Simulation summary

- HZO (HfZrO4) (P21), P_{i}, an ordered alloy: DFT-r2SCAN (remark: the guest may have taken a host atom's site) Bader charge of the P atom (defect charge -3) -1.39 e